Relaxed structures from a DFT study of these cases:
- an O vacancy with added 2 H near the interface of orthorhombic Hf0.5Zr0.5O2(100) on amorphous SiO2
- an O vacancy near the interface of orthorhombic Hf0.5Zr0.5O2(100) on amorphous SiO2

They can include metastable forms and reference structures, such as a clean host or a free molecule. Learned potentials proposed many of the starting structures, and made any amorphous part.

A periodic cell (H2Hf25O173Si37Zr25, charge -3, net moment 1 μB), relaxed in r2SCAN:
262
Lattice="11.3069 0 0 0.0483 11.343 0 0 0 25.8547" pbc="T T T"
O 11.221 10.218 0.044
O 2.889 5.971 0.109
O 9.707 7.966 0.064
O 6.752 1 0.179
O 9.328 1.847 0.23
O 4.943 7.601 0.211
O 7.282 8.79 0.244
O 0.39 6.788 0.281
O 4.879 4.08 0.353
O 2.472 10.902 0.372
Zr 9.13 4.102 0.896
Zr 2.407 1.831 0.968
Hf 1.113 4.996 1.01
Hf 3.575 9.299 1.116
Zr 11.306 8.568 1.244
Zr 4.631 5.785 1.293
Zr 6.855 10.608 1.331
Hf 10.478 0.611 1.436
Hf 5.907 2.76 1.358
Hf 8.217 7.335 1.468
O 8.834 10.763 1.727
O 4.246 1.58 1.756
O 10.952 3.623 1.769
O 6.587 6.161 1.792
O 1.9 8.404 1.872
O 0.955 1.074 2.445
O 7.679 3.299 2.399
O 2.02 3.39 2.429
O 5.272 10.068 2.408
O 9.022 5.511 2.465
O 3.117 5.578 2.602
O 9.898 7.936 2.606
O 6.478 0.998 2.741
O 4.205 7.857 2.671
O 11.052 10.237 2.686
O 5.238 4.067 2.945
O 0.664 6.118 2.905
O 7.453 8.842 2.889
O 3.009 10.684 3.006
O 9.79 1.619 3.091
Zr 4.604 0.5 3.625
Zr 0.225 2.859 3.624
Zr 7.119 5.174 3.604
Zr 2.472 7.322 3.677
Zr 9.268 9.739 3.719
Hf 7.938 1.842 4.019
Hf 3.391 4.063 3.985
Hf 10.271 6.316 4.009
Hf 5.651 8.567 4.018
Hf 1.271 10.886 3.985
O 3.425 1.948 4.385
O 10.318 4.247 4.503
O 5.853 6.521 4.547
O 1.241 8.79 4.471
O 8.118 11.143 4.533
O 0.509 1.281 5.013
O 7.324 3.573 5.049
O 5.083 10.352 5.032
O 2.76 5.798 5.107
O 9.578 8.14 5.065
O 1.641 3.556 5.213
O 8.503 5.876 5.235
O 6.189 1.33 5.3
O 3.951 8.096 5.263
O 10.736 10.399 5.266
O 7.008 8.858 5.646
O 9.182 2.033 5.745
O 4.529 4.099 5.714
O 0.19 6.546 5.685
O 2.469 11.052 5.713
Zr 2.321 1.799 6.267
Zr 9.03 4.121 6.31
Zr 4.692 6.144 6.335
Zr 0.091 8.652 6.259
Zr 6.851 10.946 6.296
Hf 10.366 0.653 6.601
Hf 1.329 5.133 6.637
Hf 8.183 7.507 6.585
Hf 3.669 9.653 6.618
Hf 5.888 2.943 6.682
O 4.139 1.635 7.108
O 1.922 8.561 7.12
O 10.906 3.999 7.171
H 6.477 6.684 7.178
O 8.708 10.841 7.151
O 0.832 1.13 7.584
O 9.912 7.982 7.649
O 5.406 10.239 7.639
O 3.041 5.618 7.7
O 7.731 3.356 7.804
O 8.66 5.771 7.826
O 11.061 10.228 7.827
O 1.979 3.36 7.929
O 4.247 8.004 7.945
O 6.582 1.119 7.962
H 5.122 5.691 8.064
O 0.702 6.287 8.331
O 7.543 8.66 8.334
O 3.073 10.83 8.392
O 9.792 1.71 8.451
O 5.203 3.529 8.571
Zr 6.734 5.184 8.709
Zr 4.757 0.716 8.923
Zr 0.147 2.901 8.935
Zr 2.478 7.428 8.861
Zr 9.236 9.798 8.886
Hf 1.234 10.863 9.134
Hf 10.149 6.445 9.181
Hf 3.389 4.047 9.344
Hf 5.714 8.742 9.294
Hf 7.925 1.988 9.373
O 1.234 8.809 9.662
O 10.298 4.388 9.807
O 5.813 6.754 9.825
O 3.489 1.958 10.02
O 8.315 11.313 10.019
O 0.651 1.246 10.114
O 9.606 8.213 10.239
O 5.191 10.529 10.231
O 2.753 5.877 10.272
O 10.733 10.43 10.372
O 7.28 3.771 10.457
O 8.485 6.037 10.478
O 6.2 1.507 10.637
O 1.609 3.6 10.625
O 3.891 8.274 10.63
O 0.035 6.608 10.992
O 7.03 9.015 11.005
O 9.179 2.262 11.139
O 4.651 4.353 11.05
O 2.26 10.86 11.165
Zr 4.51 6.464 11.449
Zr 0.141 8.715 11.429
Zr 2.173 1.577 11.524
Zr 9.02 4.352 11.496
Hf 9.967 0.461 11.658
Zr 6.746 11.013 11.677
Hf 1.249 5.328 11.833
Hf 8.231 7.595 11.843
Hf 5.926 3.116 12.071
O 6.414 6.362 12.251
Hf 3.353 9.531 12.317
O 1.801 8.287 12.361
O 10.877 4.061 12.502
O 0.245 1.535 12.623
O 8.462 11.19 12.639
O 3.005 5.875 12.844
O 9.896 8.232 12.889
O 3.446 1.05 13.019
O 10.973 10.394 12.959
O 6.072 1.334 13.139
O 8.809 5.856 13.062
O 5.156 10.442 13.1
O 4.642 7.769 13.249
O 1.898 3.327 13.266
O 7.46 3.842 13.272
Si 0.28 2.939 13.39
O 4.547 3.49 13.587
Si 6.129 7.259 13.634
O 7.309 8.31 13.592
Si 4.79 0.562 13.78
O 0.788 5.903 13.781
Si 10.332 9.336 14.008
Si 7.827 5.186 14.175
O 2.718 9.91 14.223
Si 2.266 6.179 14.319
Si 3.168 3.572 14.367
O 6.521 6.058 14.709
O 11.069 2.765 14.871
O 0.283 8.794 14.863
O 9.193 9.643 15.131
O 2.881 4.939 15.18
O 2.501 7.481 15.235
Si 1.866 8.977 15.195
O 4.769 0.718 15.422
O 2.864 2.419 15.485
O 8.713 4.979 15.527
O 0.361 0.333 15.966
Si 11.089 1.821 16.17
Si 4.101 1.878 16.358
O 9.519 7.378 16.473
O 9.533 1.638 16.577
O 5.072 3.185 16.56
Si 9.208 8.972 16.61
Si 9.422 5.787 16.738
O 1.768 9.591 16.731
O 10.829 5.053 17.087
Si 0.525 10.538 17.141
O 0.571 2.664 17.307
O 7.512 3.083 17.368
O 7.777 9.16 17.416
O 10.423 9.732 17.398
Si 6.048 3.591 17.776
O 3.662 1.442 17.872
Si 8.736 2.184 17.861
Si 11.115 3.832 18.125
O 8.652 5.58 18.135
O 6.105 5.167 18.181
O 0.74 0.061 18.497
O 8.159 0.917 18.667
O 9.769 3.105 18.717
Si 7.077 8.917 18.883
Si 7.354 5.816 19.026
O 5.571 2.744 19.069
O 5.462 9.045 19.168
Si 4.245 1.86 19.344
O 7.334 7.391 19.306
O 0.698 4.328 19.352
O 1.315 6.899 19.683
O 7.774 9.963 19.9
Si 8.456 0.052 19.993
O 0.624 9.386 19.983
Si 0.319 10.956 19.978
O 4.684 0.523 20.114
O 10.065 11.178 20.187
O 3.302 2.671 20.401
O 7.486 5.065 20.442
Si 1.182 5.443 20.387
O 3.113 8.714 20.444
Si 1.567 8.241 20.562
Si 4.721 8.785 20.614
O 2.647 5.103 20.941
O 1 0.431 21.141
O 7.948 0.901 21.24
O 5.093 4.362 21.221
O 5.247 7.44 21.344
Si 3.579 3.908 21.457
Si 4.684 0.161 21.701
Si 6.596 4.617 21.717
O 0.18 5.553 21.654
O 5.114 9.945 21.679
O 1.018 7.986 22.064
O 7.239 3.256 22.273
O 3.257 0.378 22.353
Si 7.228 1.659 22.44
O 5.72 1.088 22.519
Si 1.693 0.642 22.58
O 6.526 5.772 22.845
Si 0.448 6.656 22.833
Si 5.486 7.021 22.905
O 3.38 3.662 23.042
O 1.405 2.134 23.131
O 4.097 6.663 23.613
O 10.404 6.803 23.687
O 6.175 8.225 23.747
O 1.231 10.904 23.674
O 8.067 1.348 23.779
O 1.645 6.241 23.8
Si 2.505 2.84 24.156
Si 2.846 6.95 24.659
O 3.301 1.698 24.941
O 2.693 8.479 25.132
Si 7.919 1.848 25.298
Si 10.199 6.451 25.289
Si 5.89 8.642 25.278
Si 1.159 11.059 25.278
O 1.873 3.572 25.495
O 10.713 4.815 25.518
O 7.423 3.355 25.61
O 5.222 10.068 25.654
O 0.605 1.192 25.76
O 8.638 5.892 25.759

A periodic cell (H2Hf25O173Si37Zr25), relaxed in r2SCAN:
262
Lattice="11.3069 0 0 0.0483 11.343 0 0 0 25.8547" pbc="T T T"
O 9.703 7.993 0.013
O 11.209 10.255 0.034
O 6.742 1.064 0.153
O 2.885 5.999 0.157
O 4.949 7.654 0.245
O 9.32 1.87 0.269
O 0.355 6.774 0.31
O 7.273 8.836 0.255
O 4.898 4.12 0.389
O 2.465 10.915 0.369
Zr 2.433 1.834 0.94
Zr 9.132 4.117 0.921
Hf 1.104 4.97 0.942
Hf 3.57 9.306 1.094
Zr 11.329 8.594 1.197
Zr 4.657 5.835 1.296
Zr 6.848 10.693 1.273
Hf 10.485 0.599 1.424
Hf 5.923 2.779 1.352
Hf 8.251 7.405 1.403
O 8.815 10.731 1.734
O 4.268 1.592 1.762
O 10.928 3.678 1.81
O 6.604 6.212 1.883
O 1.893 8.424 1.893
O 0.958 1.083 2.448
O 7.71 3.319 2.412
O 2.029 3.409 2.418
O 5.348 10.072 2.419
O 8.93 5.606 2.557
O 9.935 7.928 2.561
O 6.499 1.023 2.733
O 3.213 5.586 2.655
O 4.197 7.899 2.7
O 11.064 10.231 2.685
O 0.718 6.12 2.932
O 5.302 4.04 2.997
O 7.51 8.663 2.979
O 3.036 10.703 3.003
O 9.807 1.61 3.093
Zr 4.618 0.508 3.616
Zr 0.27 2.843 3.608
Zr 7.122 5.103 3.623
Zr 2.458 7.311 3.658
Zr 9.29 9.706 3.721
Hf 7.971 1.808 4.007
Hf 3.407 4.064 3.993
Hf 10.329 6.312 4.013
Hf 5.672 8.591 3.995
Hf 1.288 10.885 3.98
O 3.458 1.957 4.407
O 10.331 4.242 4.49
O 1.287 8.799 4.505
O 8.108 11.113 4.519
O 5.917 6.499 4.571
O 0.533 1.275 5.02
O 7.335 3.548 5.036
O 5.08 10.344 5.033
O 2.752 5.808 5.133
O 9.61 8.109 5.054
O 1.666 3.555 5.221
O 8.478 5.863 5.198
O 6.195 1.327 5.323
O 4.03 8.037 5.316
O 10.74 10.388 5.265
O 9.204 2.022 5.74
O 4.574 4.15 5.701
O 0.2 6.52 5.719
O 7.007 8.866 5.668
O 2.504 11.065 5.717
Zr 2.341 1.806 6.276
Zr 9.136 4.1 6.258
Zr 4.745 6.201 6.287
Zr 0.103 8.639 6.264
Zr 6.871 10.939 6.292
Hf 10.399 0.646 6.606
Hf 8.149 7.51 6.598
Hf 3.676 9.647 6.612
Hf 5.915 2.947 6.668
Hf 1.414 5.141 6.665
H 6.443 5.079 6.793
O 1.953 8.544 7.129
O 4.162 1.75 7.168
O 10.96 3.988 7.156
O 8.71 10.86 7.162
O 0.862 1.143 7.593
O 3.205 5.65 7.745
O 9.916 7.977 7.652
O 5.422 10.247 7.658
O 7.768 3.338 7.785
O 8.747 5.732 7.752
O 11.08 10.228 7.819
O 2.005 3.407 7.944
O 6.545 1.171 7.978
O 4.287 7.991 7.963
O 0.763 6.272 8.343
O 7.548 8.639 8.328
O 3.088 10.827 8.381
O 9.817 1.701 8.45
O 5.245 3.908 8.464
Zr 7.007 5.128 8.736
Zr 4.747 0.703 8.943
Zr 0.177 2.898 8.945
H 5.076 6.587 8.859
Zr 2.485 7.457 8.897
Zr 9.26 9.786 8.88
Hf 1.245 10.86 9.146
Hf 10.201 6.447 9.17
Hf 5.725 8.827 9.284
Hf 7.956 1.93 9.38
Hf 3.405 4.071 9.383
O 5.62 6.561 9.669
O 1.214 8.8 9.656
O 10.283 4.38 9.787
O 3.532 1.997 10.01
O 8.297 11.281 9.997
O 0.671 1.243 10.113
O 9.616 8.194 10.231
O 5.177 10.528 10.247
O 2.71 5.872 10.303
O 8.398 6.018 10.343
O 7.284 3.729 10.448
O 10.736 10.422 10.369
O 6.204 1.486 10.646
O 1.595 3.587 10.638
O 3.943 8.24 10.605
O 7.013 8.978 10.937
O 11.29 6.57 11.008
O 9.186 2.236 11.141
O 4.62 4.332 11.098
O 2.263 10.854 11.144
Zr 2.182 1.581 11.536
Zr 9.018 4.319 11.47
Zr 0.138 8.702 11.455
Zr 4.377 6.432 11.555
Hf 9.995 0.438 11.679
Zr 6.748 10.998 11.704
Hf 8.24 7.59 11.805
Hf 1.197 5.297 11.879
Hf 5.899 3.081 12.112
O 6.354 6.46 12.109
O 1.837 8.227 12.287
Hf 3.347 9.538 12.338
O 10.851 4.015 12.508
O 0.262 1.502 12.619
O 8.471 11.154 12.622
O 2.96 5.819 12.905
O 9.886 8.213 12.879
O 3.462 0.992 12.995
O 8.761 5.846 12.965
O 10.981 10.352 12.954
O 6.078 1.297 13.15
O 5.171 10.407 13.104
O 7.447 3.837 13.24
O 1.88 3.292 13.281
O 4.601 7.764 13.268
Si 0.262 2.897 13.414
O 7.304 8.337 13.511
O 4.519 3.445 13.606
Si 6.119 7.293 13.565
Si 4.795 0.524 13.802
O 0.743 5.869 13.811
Si 10.323 9.306 14.023
Si 7.821 5.184 14.139
O 2.689 9.863 14.201
Si 3.144 3.516 14.408
Si 2.214 6.122 14.39
O 6.501 6.061 14.591
O 0.285 8.736 14.831
O 11.02 2.715 14.872
O 9.189 9.632 15.129
O 2.83 4.875 15.225
O 2.49 7.443 15.25
Si 1.851 8.938 15.21
O 4.763 0.675 15.429
O 2.845 2.339 15.487
O 8.711 5.011 15.471
O 0.352 0.308 15.968
Si 11.056 1.784 16.192
Si 4.089 1.831 16.382
O 9.511 7.379 16.448
O 5.035 3.159 16.548
O 9.503 1.589 16.593
Si 9.197 8.969 16.624
Si 9.41 5.791 16.722
O 1.762 9.566 16.721
O 10.806 5.037 17.057
Si 0.527 10.52 17.151
O 0.541 2.649 17.306
O 7.486 3.082 17.315
O 7.768 9.159 17.417
O 10.427 9.715 17.396
Si 6.026 3.585 17.755
O 3.666 1.392 17.89
Si 8.692 2.179 17.855
Si 11.082 3.826 18.116
O 8.616 5.58 18.097
O 6.079 5.161 18.153
O 0.781 0.024 18.5
O 8.084 0.939 18.677
O 9.729 3.11 18.697
Si 7.068 8.921 18.891
Si 7.326 5.814 19.003
O 5.562 2.744 19.054
O 5.456 9.067 19.185
O 0.666 4.336 19.336
O 7.304 7.386 19.294
Si 4.254 1.845 19.353
O 1.286 6.908 19.684
O 7.79 9.956 19.9
Si 8.44 0.062 19.982
O 0.565 9.381 20.044
Si 0.308 10.958 19.976
O 4.72 0.532 20.146
O 10.06 11.244 20.126
O 3.294 2.659 20.394
O 7.471 5.063 20.42
Si 1.168 5.443 20.368
O 3.089 8.74 20.424
Si 1.552 8.246 20.566
Si 4.696 8.8 20.616
O 2.638 5.103 20.913
O 0.996 0.438 21.134
O 5.083 4.366 21.204
O 7.95 0.885 21.256
Si 3.571 3.91 21.425
O 5.199 7.445 21.354
Si 4.696 0.163 21.728
Si 6.586 4.619 21.696
O 0.191 5.532 21.661
O 5.084 9.938 21.709
O 1.065 7.959 22.09
O 7.224 3.26 22.268
O 3.264 0.412 22.37
Si 7.232 1.664 22.435
Si 1.694 0.649 22.559
O 5.737 1.068 22.569
O 6.508 5.771 22.835
Si 0.46 6.635 22.827
Si 5.473 7.021 22.898
O 3.374 3.677 23.023
O 1.397 2.129 23.145
O 4.099 6.677 23.661
O 10.407 6.787 23.68
O 1.235 10.911 23.667
O 8.1 1.39 23.777
O 6.178 8.217 23.758
O 1.624 6.223 23.853
Si 2.511 2.849 24.122
Si 2.833 6.949 24.671
O 3.318 1.73 24.948
O 2.667 8.476 25.175
Si 7.94 1.896 25.278
Si 10.199 6.452 25.267
Si 5.885 8.675 25.263
Si 1.157 11.086 25.256
O 1.877 3.581 25.477
O 10.695 4.8 25.506
O 7.452 3.401 25.628
O 5.219 10.104 25.645
O 0.606 1.214 25.772
O 8.647 5.906 25.808

A periodic cell (H2Hf25O173Si37Zr25, charge +2), relaxed in r2SCAN:
262
Lattice="11.3069 0 0 0.0483 11.343 0 0 0 25.8547" pbc="T T T"
O 11.172 10.322 0.018
O 6.719 1.095 0.141
O 2.845 6.041 0.23
O 4.932 7.66 0.207
O 7.246 8.856 0.245
O 9.291 1.916 0.278
O 4.853 4.148 0.434
O 0.285 6.783 0.351
O 2.437 10.946 0.364
Zr 2.438 1.881 0.924
Zr 9.098 4.141 0.91
Hf 1.053 4.958 0.863
Hf 3.55 9.314 1.004
Zr 11.284 8.649 1.153
Zr 6.835 10.721 1.237
Hf 5.912 2.8 1.347
Zr 4.635 5.878 1.315
Hf 10.47 0.652 1.413
Hf 8.229 7.436 1.393
O 8.801 10.766 1.726
O 4.256 1.616 1.775
O 10.904 3.714 1.808
O 6.581 6.241 1.888
O 1.848 8.485 1.888
O 7.697 3.357 2.422
O 2.046 3.482 2.411
O 5.333 10.139 2.397
O 0.944 1.14 2.458
O 8.899 5.638 2.572
O 4.176 7.968 2.616
O 9.92 7.964 2.55
O 6.5 1.058 2.729
O 11.052 10.274 2.664
O 3.302 5.656 2.811
O 5.307 4.021 3.031
O 0.732 6.151 2.975
O 7.495 8.711 2.964
O 9.791 1.642 3.108
O 3.016 10.764 3.054
Zr 4.612 0.545 3.603
Zr 0.273 2.891 3.588
Zr 7.077 5.12 3.622
Zr 2.411 7.401 3.577
Zr 9.284 9.752 3.69
Hf 5.656 8.661 3.923
Hf 7.953 1.832 4.007
Hf 3.447 4.088 4.05
Hf 10.312 6.335 3.978
Hf 1.254 10.935 3.97
O 3.502 2.017 4.468
O 10.329 4.274 4.509
O 5.844 6.573 4.52
O 1.219 8.825 4.503
O 8.08 11.116 4.519
O 0.511 1.333 5.04
O 5.078 10.376 5.033
O 7.305 3.58 5.059
O 9.568 8.148 5.058
O 1.678 3.592 5.213
O 8.438 5.869 5.214
O 3.901 8.159 5.171
O 6.183 1.323 5.333
O 2.739 5.878 5.298
O 10.715 10.435 5.26
O 4.719 4.315 5.734
O 0.109 6.538 5.74
O 6.925 8.797 5.69
O 2.452 11.113 5.734
O 9.16 2.033 5.764
Zr 4.559 6.449 6.124
Zr 2.313 1.831 6.285
Zr 9.076 4.105 6.265
Zr 0.096 8.693 6.263
Zr 6.867 10.918 6.287
Hf 10.378 0.669 6.616
Hf 1.23 5.128 6.628
Hf 8.209 7.488 6.553
Hf 3.66 9.729 6.606
Hf 5.854 2.885 6.679
H 6.43 6.21 7.082
O 1.952 8.554 7.125
O 4.134 1.744 7.198
O 10.913 3.989 7.163
O 8.701 10.818 7.16
O 0.849 1.186 7.626
O 9.948 7.962 7.645
O 7.64 3.459 7.721
O 5.423 10.259 7.671
O 8.704 5.753 7.824
O 4.321 8.005 7.769
O 11.062 10.253 7.825
O 2.008 3.51 7.938
O 6.558 1.165 7.97
O 3.58 5.667 7.953
O 0.855 6.245 8.334
O 7.528 8.521 8.291
O 9.78 1.757 8.434
O 3.073 10.804 8.388
O 5.296 3.837 8.503
H 4.386 5.988 8.465
Zr 2.508 7.512 8.912
Zr 9.231 9.749 8.895
Zr 4.78 0.648 8.983
Zr 0.202 2.892 8.982
Zr 6.992 5.139 8.987
Hf 10.233 6.426 9.18
Hf 1.225 10.862 9.163
Hf 5.718 8.724 9.256
Hf 7.954 1.91 9.368
Hf 3.438 3.963 9.451
O 5.626 6.532 9.522
O 1.194 8.791 9.637
O 10.315 4.366 9.804
O 8.273 11.272 9.947
O 3.513 1.925 10.021
O 0.615 1.228 10.148
O 9.633 8.152 10.219
O 2.712 5.826 10.291
O 5.164 10.46 10.262
O 7.331 3.7 10.441
O 8.439 5.976 10.394
O 10.711 10.389 10.373
O 3.922 8.203 10.477
O 6.197 1.456 10.647
O 1.62 3.532 10.661
O 7.049 8.944 10.879
O 11.319 6.546 11.005
O 4.681 4.3 11.092
O 2.23 10.824 11.143
O 9.181 2.206 11.164
Zr 9.075 4.282 11.532
Zr 4.42 6.409 11.46
Zr 0.156 8.679 11.473
Zr 2.175 1.528 11.583
Hf 10.032 0.418 11.702
Zr 6.756 10.947 11.697
Hf 8.264 7.576 11.824
Hf 1.25 5.283 11.882
O 6.381 6.44 12.077
Hf 5.919 3.031 12.175
O 1.882 8.195 12.235
Hf 3.371 9.527 12.345
O 10.888 3.993 12.534
O 8.49 11.091 12.581
O 0.281 1.481 12.66
O 3.043 5.792 12.874
O 9.909 8.192 12.881
O 3.501 0.932 12.979
O 8.774 5.828 12.989
O 11.008 10.323 12.963
O 4.615 7.78 13.148
O 5.207 10.368 13.115
O 6.116 1.25 13.166
O 7.466 3.826 13.243
O 1.91 3.264 13.296
Si 0.293 2.879 13.461
Si 6.115 7.283 13.522
O 7.298 8.334 13.482
O 4.536 3.385 13.604
Si 4.829 0.48 13.823
O 0.823 5.861 13.792
Si 10.355 9.272 14.043
Si 7.815 5.182 14.16
O 2.697 9.85 14.171
Si 3.17 3.481 14.431
Si 2.3 6.106 14.365
O 6.475 6.058 14.557
O 0.331 8.677 14.804
O 11.045 2.693 14.91
O 9.222 9.595 15.142
O 2.894 4.861 15.214
O 2.579 7.436 15.206
Si 1.888 8.908 15.2
O 4.778 0.646 15.438
O 2.857 2.301 15.492
O 8.679 5.006 15.495
O 0.374 0.276 15.99
Si 11.063 1.745 16.229
Si 4.103 1.801 16.399
O 9.536 7.349 16.447
O 5.033 3.142 16.541
O 9.505 1.543 16.602
Si 9.226 8.935 16.649
Si 9.415 5.766 16.745
O 1.804 9.531 16.7
O 10.799 4.98 17.047
Si 0.571 10.477 17.163
O 7.485 3.065 17.278
O 0.538 2.603 17.352
O 7.801 9.135 17.439
O 10.476 9.666 17.399
Si 6.034 3.575 17.746
Si 8.669 2.148 17.845
O 3.681 1.359 17.898
Si 11.059 3.788 18.137
O 6.099 5.149 18.146
O 8.637 5.573 18.127
O 0.911 11.282 18.521
O 8.022 0.927 18.665
O 9.699 3.075 18.698
Si 7.077 8.906 18.909
O 5.57 2.735 19.044
Si 7.333 5.802 19.018
O 5.461 9.056 19.186
O 7.302 7.372 19.317
Si 4.269 1.831 19.356
O 0.62 4.319 19.36
O 1.226 6.902 19.701
O 7.794 9.949 19.917
Si 8.431 0.063 19.965
Si 0.304 10.943 19.982
O 10.062 11.282 20.029
O 4.744 0.529 20.159
O 0.505 9.367 20.158
O 3.294 2.65 20.379
O 7.476 5.046 20.433
Si 1.133 5.431 20.378
O 3.062 8.73 20.369
Si 1.537 8.229 20.584
Si 4.667 8.781 20.596
O 2.612 5.097 20.903
O 0.971 0.458 21.131
O 5.069 4.383 21.159
O 7.983 0.886 21.257
O 5.142 7.42 21.348
Si 3.566 3.913 21.392
Si 4.693 0.14 21.733
Si 6.564 4.607 21.688
O 0.181 5.508 21.695
O 5.032 9.906 21.71
O 1.149 7.904 22.133
O 7.168 3.24 22.275
O 3.262 0.43 22.369
Si 7.23 1.645 22.426
Si 1.69 0.664 22.54
O 5.76 0.999 22.591
O 6.467 5.751 22.839
Si 0.466 6.611 22.847
Si 5.436 7.002 22.885
O 3.394 3.682 22.999
O 1.4 2.143 23.139
O 4.067 6.669 23.68
O 10.403 6.817 23.681
O 6.159 8.204 23.732
O 1.225 10.941 23.665
O 8.108 1.407 23.778
O 1.582 6.173 23.932
Si 2.523 2.865 24.088
Si 2.81 6.934 24.687
O 3.325 1.766 24.956
O 2.623 8.471 25.174
Si 5.874 8.681 25.225
Si 1.133 11.141 25.243
Si 7.919 1.927 25.261
Si 10.162 6.478 25.254
O 1.872 3.61 25.439
O 10.649 4.808 25.473
O 7.419 3.43 25.631
O 5.196 10.109 25.611
O 0.597 1.268 25.781
O 8.621 5.937 25.817
O 9.666 8.033 25.846
